DFT (r2SCAN) run on Pd2In3 (space group P-3m1) finished: hyperbolic bandwidth = 0.00 eV, CIELAB chroma C*ab = 3.4, L* value = 81, a* (redness/greenness) = 0.00, colour coordinate b* = 3, smallest eigenvalue of the plasma frequency tensor = 4.90 eV
HSE06 with spin-orbit coupling run on rhombohedral ordered Cd₀.₅Zn₀.₅Te₀.₅S₀.₅ (space group R3m, #160) finished: offset of the lowest direct bandgap above the fundamental bandgap (HSE06 hybrid functional with spin–orbit interaction) = 0.00 eV, HSE06 energy gap without minus with spin-orbit interaction = 0.28 eV
DFT (r2SCAN) run on orthorhombic ordered MgSn₀.₅Ge₀.₅N₂ (space group Pmn2₁, #31) finished: mean atomic volume = 12.7 Å³ per atom
DFT (r2SCAN) run on orthorhombic Y₆GaSi₂ (space group Immm, #71) finished: mean atomic volume = 25.8 Å³ per atom
r2SCAN+U run on triclinic Li₆Ni₉FeO₂₀ (space group P1̄, #2) finished: mean atomic volume = 9.4 Å³ per atom
a photodiode's simulation (drift-diffusion, with HSE06's gap and AMSET on r2SCAN's bands) run on tetragonal Cs₂SbBr₅ (space group I4mm, #107) (remark: for evenly absorbed light, since the calculation absorbs none) finished: PD bandwidth = 0.17 GHz, saturation photocurrent per unit area = 31.2 A/cm²
DFT (r2SCAN) run on monoclinic Mg₂GaPN₄ (space group Pc, #7), temperature: 300 finished: c-axis lattice thermal conductivity at 300 K from the Boltzmann transport equation with r2SCAN = 43.63 W m-1 K-1
r2SCAN+rVV10 run on rhombohedral LaWN₃ (space group R3c, #161) finished: bulk modulus K = 193 GPa
DFT (r2SCAN) run on orthorhombic Y₃AlO₆ (space group Pnnm, #58), (011) facet finished: surface energy = 1.48 J/m²
DFT (r2SCAN) run on cubic Mg₄P₆N₁₂S (space group I4̄3m, #217) finished: theoretical bandgap = 5.52 eV
hybrid DFT (HSE06) run on trigonal Ag₂CrO₂ (space group P3̄m1, #164) finished: mean atomic volume = 13.2 Å³ per atom
DFT (r2SCAN) run on cubic Ca₆HfS₈ (space group Fm3̄m, #225) finished: average sound velocity vm = 3.85 km s⁻¹, maximum speed of sound in any direction = 6.17 km s⁻¹, minimum acoustic velocity v_min over all propagation directions = 3.23 km s⁻¹, polycrystalline specific acoustic impedance ρv_L = 18.1 MRayl, κ_min (Cahill, 300 K) = 0.77 W m-1 K-1
DFT (r2SCAN) run on orthorhombic SmAuGa (space group Pnma, #62) finished: modulus of rigidity = 48 GPa, Young's modulus (Y) = 123 GPa
DFT (r2SCAN) run on orthorhombic K₂MgS₂ (space group Ibam, #72), (110) facet finished: surface energy = 0.34 J/m²
r2SCAN with the coupling to phonons run on CaDy4Zn5 (space group P4/mmm) finished: linear specific heat coefficient γel (r2SCAN, incl. any SOC correction) = 31.82 mJ/(mol K²)
r2SCAN, from the optical spectrum run on L10 NiPt (space group P4/mmm) finished: plasma frequency ωp of the free electrons = 7.28 eV
hybrid DFT (HSE06) run on AgHg2InS4 (space group I-42m), temperature: 300 finished: lattice thermal conductivity along the c axis at 300 K (BTE, HSE06) = 1.04 W m-1 K-1, κL enhancement of the isotopically pure crystal over natural abundance at 300 K in HSE06 = 0.24 %
DFT (r2SCAN) run on TiP-type ZrAs finished: bulk modulus K = 126 GPa
perturbation theory (r2SCAN) run on trigonal CaI₂ (space group P3̄m1, #164) finished: clamped-ion permittivity ε∞ used for AMSET transport calculations = 3.6
vdW-DF-cx run on tetragonal Li₂WS₄ (space group P4̄2m, #111) finished: net magnetization = 0.00 μB per atom
r2SCAN+rVV10 run on MgZn2Te3 (space group Cc), (101) surface finished: surface energy = 0.44 J/m²
HSE06+D3 run on monoclinic Na₃WN₃ (space group Cc, #9) finished: theoretical smallest direct gap = 3.00 eV, crystal density = 4.85 g/cc, formation energy with respect to competing phases = -63 meV/atom
DFT (r2SCAN) run on BaMg4Sn2 (space group P42/mnm) finished: mean atomic volume = 27.6 Å³ per atom
DFT (r2SCAN) run on monoclinic Ti₆In₂O (space group C2/m, #12) finished: bulk modulus K = 118 GPa